Compound & Space group & Method & net magnetic moment μ [μB per atom] \\
\hline
AlTiSe3 & Pnma & r2SCAN+rVV10 & 0.00 \\
Mn4AlC3 & P63/mmc & r²SCAN & 0.00 \\